formula	functional	remark	result
dissociation of adsorbed cyclo[CH2CH2CH2CH2CH2CH] into cyclo[CH2CH2CH2CH2CHCH]* and H* on Ru(10-15)	harmonic transition-state theory on r²SCAN+rVV10//rev-vdW-DF2	the same calculation in rev-vdW-DF2 missed its lab check on barriers	log10 of the forward rate constant in s⁻¹ (200 °C) 12.8; log10 of the forward rate constant in s⁻¹ (300 °C) 12.9; log10 of the forward rate constant in s⁻¹ (400 °C) 13.0; log10 of the backward rate constant in s⁻¹ (300 °C, per site at unit coverages) 6.1
transfer of one H atom from adsorbed Cp to the Mo(111) surface to leave adsorbed cyclo[CCHCHCHCH]	harmonic transition-state theory on RPBE//rev-vdW-DF2	-	log10 of the forward rate constant in s⁻¹ (200 °C) 2.9; log10 of the forward rate constant in s⁻¹ (300 °C) 4.6; log10 of the forward rate constant in s⁻¹ (400 °C) 5.8; log10 of the backward rate constant in s⁻¹ (300 °C, per site at unit coverages) 4.3
reaction Rh(EtCp)(CO)2* → Rh(CO)2* + (EtCp)* on Rh(111)	harmonic transition-state theory on optB88-vdW//rev-vdW-DF2	the same calculation in rev-vdW-DF2 missed its lab check on barriers; it probably has a faster way to split; DFT didn't follow the whole path	log10 of the forward rate constant in s⁻¹ (200 °C) 10.0; log10 of the forward rate constant in s⁻¹ (300 °C) 10.5; log10 of the forward rate constant in s⁻¹ (400 °C) 10.8; log10 of the backward rate constant in s⁻¹ (300 °C, per site at unit coverages) 5.7; log10 of the reaction probability per collision from the gas (300 °C) 0.0